| Compound | Space group | Functional | Result |
|---|---|---|---|
| Sc5Pb3C | P63/mcm | PBE | ΔEf -0.52 eV/atom |
| Co2F7 | P-1 | r2SCAN+U | maximum local magnetic moment 3.28 μB; spontaneous magnetization 0.11 T; ferromagnetic stabilization energy relative to the lowest competing magnetic order -107 meV per magnetic atom |